DFT (r2SCAN) run on InBiSr2O6 [Pn-3] finished: volume = 14 A^3/atom
DFT (r2SCAN) run on CuRb4Si2O7 [P-1] finished: density-of-states mass of conduction electrons = 19 m_e, Nc at 300 K = 2.1e+21 cm^-3, CB1–CB2 separation within the CBM spin channel = 1.28 eV, m*_DOS,h = 19 m_e, Nv at 300 K = 2e+21 cm^-3, energy offset ΔE to the next same-spin valence band = 0.82 eV
DFT (r2SCAN) run on CsTaB2O6 [Pmn21] finished: energy offset between the first and second valence bands = 0.00 eV
DFT (r2SCAN) run on VLiK2Se4 [Fddd] finished: bandgap (r2SCAN, SOC not included) = 1.33 eV
DFT (r2SCAN) run on Ir6CoCr5 [Immm] finished: dNN(Co–Ir) = 2.61 Å, dNN(Cr–Ir) = 2.62 Å
r2SCAN+rVV10 run on TaPb2Na3Se6 [C2/m] finished: Pb 6s electron count per atom (filled states) = 1.9, mean energy of the filled lead 6s states measured from the valence band edge = -7.34 eV, Pb 6p electron count per atom (filled states) = 1.6, Ta 5d electron count per atom (filled states) = 3.5, Se 4p electron count per atom (filled states) = 4.8, mean energy of the filled selenium 4p states measured from the valence band edge = -2.60 eV
DFT (r2SCAN) run on VRh2Si [I4/mmm] finished: silicon electric field gradient (Vzz) = 0.43 ×10²¹ V/m², asymmetry parameter η of the Si EFG tensor = 0.00
DFT (r2SCAN) run on ThAsO4Cl [C2/m] finished: me* = 2.50 m_e
DFT (r2SCAN) run on Zn3Mn2Sc4C3 [C2/c] finished: dNN(Mn–C) = 2.01 Å, dNN(Sc–C) = 2.25 Å, Zn–Zn nearest-neighbor distance = 2.48 Å
DFT (r2SCAN) run on Ga3Ti4Zr2C3 [C2/c] finished: zirconium electric field gradient (Vzz) = 4.36 ×10²¹ V/m², asymmetry parameter η of the Zr EFG tensor = 0.08, Zr NQCC (absolute value) = 18.6 MHz, highest NQR transition frequency for Zr = 5.56 MHz
r2SCAN+rVV10 run on Ba6N3Br2Cl [C2/m] finished: m*h,b = 1.8 m_e, effective mass of holes in a direction inclined at 29° to [101] = 1.9 m_e, effective mass of holes in a direction inclined at 13° to [10−1] = 2.8 m_e
DFT (r2SCAN) run on InY3N2 [P63/mmc] finished: spectral position of the reflectivity minimum = 440 nm, dip reflectance = 24 %
DFT (r2SCAN) run on CoMnTa2 [Fm-3m] finished: ε′(633 nm) = 15, imaginary part of the dielectric constant at a wavelength of 633 nm = 21
r2SCAN+U run on FeCr2V3P6O24 [P1] finished: me* = 13.00 m_e
r2SCAN+U run on CoCuK2Cl6 [P-1] finished: hole effective mass mh* normal to the (001) plane = 1.6 m_e, hole mass 2° off the a-axis = 4.2 m_e, hole mass mh at 2° off the b-axis = 5.6 m_e
DFT (r2SCAN) run on Sn2FeMg [Cmcm] finished: shear modulus G = 30.7 GPa, Young's modulus (Y) = 79.2 GPa, Poisson ratio = 0.29, mass density = 6.56 g cm⁻³, B = 61.4 GPa, A^U = 1.8
DFT (r2SCAN) run on IrV2Nb [Ama2] finished: unscreened Drude plasma energy = 3.91 eV, minimum Drude plasma frequency over polarization directions = 3.85 eV, energy of the lowest-lying plasmon = 10.46 eV, plasmonic quality factor −ε1/ε2 at 633 nm = 0.13, solar absorptivity of the opaque material = 34 %, luminous transmittance T_lum for a 10 nm thin film = 11 %
r2SCAN+rVV10 run on PtF4 [P2/c] finished: electron effective mass at 11° from the c axis = 4.4 m_e, electron m* (∥ b) = 8.0 m_e, effective mass of electrons at an angle of 11° to the normal of the (100) plane = 18 m_e
DFT (r2SCAN) run on Sb2O5 [Cmcm] finished: density-of-states mass of conduction electrons = 0.33 m_e, Nc at 300 K = 4.7e+18 cm^-3, energy separation to the next conduction band = 2.01 eV, valence-band hole effective mass = 1.6 m_e, m*_DOS,h = 8.9 m_e, Nv at 300 K = 6.6e+20 cm^-3
r2SCAN+U+rVV10 run on CsSrVBr6 [P312] finished: me* = 12.00 m_e
r2SCAN shifted to the HSE06 gap run on Na2PO3F [P212121] finished: photon energy at which the direct absorption coefficient reaches 1 μm⁻¹ = 7.47 eV, theoretical energy difference ΔE (absorption onset minus band gap) = 0.90 eV, photon energy at which the direct absorption coefficient reaches 10 μm⁻¹ = 8.57 eV, absorption coefficient at 589 nm from direct transitions = 0.00 per μm, ideal solar conversion efficiency of a 0.5 micron thick PV cell without phonon-assisted absorption = 0.0 %
r2SCAN+rVV10 run on Pb6As2PI3 [C2/m] finished: Pb 6s contribution to N(EF) in states per eV per Pb atom = 0.003, Pb 6p contribution to N(EF) in states per eV per Pb atom = 0.027, As 4s contribution to N(EF) in states per eV per As atom = 0.012, As 4p contribution to N(EF) in states per eV per As atom = 0.025, P 3p contribution to N(EF) in states per eV per P atom = 0.024, I 5p contribution to N(EF) in states per eV per I atom = 0.002
DFT (r2SCAN) run on ZrPd3 [Pm-3m] finished: ε′(633 nm) = 33, imaginary part of the dielectric constant at a wavelength of 633 nm = 36
hybrid DFT (HSE06) run on Rb2SrCdF6 [Fm-3m] finished: theoretical bandgap = 6.8 eV
DFT (r2SCAN) run on Au3Ni8Zr [R3m] finished: average net Bader charge per Zr atom = 1.78 e, average net Bader charge per Ni atom = -0.07 e, average net Bader charge per Au atom = -0.41 e
hybrid DFT (HSE06) run on PdCoLaP2 [P4/nmm] finished: theoretical bandgap = 0.0 eV
DFT (r2SCAN) run on Zr2NiS4 [Cm] finished: energy above hull (E_hull) = 0.0 meV/atom, cohesive energy = 5.55 eV/atom, mass density = 4.53 g cm⁻³
r2SCAN+SOC run on C22H16N2O8 [P-1] finished: r2SCAN+SOC band gap = 2.41 eV
DFT (r2SCAN) run on MnBiS2Cl [Pnma] finished: bulk elastic modulus = 41 GPa
r2SCAN+rVV10 shifted to the HSE06 gap run on ZnFrBr3 [C2/m] finished: photon energy at which the direct absorption coefficient reaches 1 μm⁻¹ = 4.95 eV, theoretical energy difference ΔE (absorption onset minus band gap) = 0.11 eV, photon energy at which the direct absorption coefficient reaches 10 μm⁻¹ = 5.71 eV, absorption coefficient at 589 nm from direct transitions = 0.00 per μm, ideal solar conversion efficiency of a 0.5 micron thick PV cell without phonon-assisted absorption = 0.0 %
DFT (r2SCAN) run on MgAgF3 [R-3c] finished: me* = 0.49 m_e
r2SCAN+rVV10 run on PbAg2SeS [I4cm] finished: energy above hull (E_hull) = 54 meV/atom, cohesive energy = 3.33 eV/atom, mass density = 7.40 g cm⁻³, E_form (SOC) = -0.248 eV/atom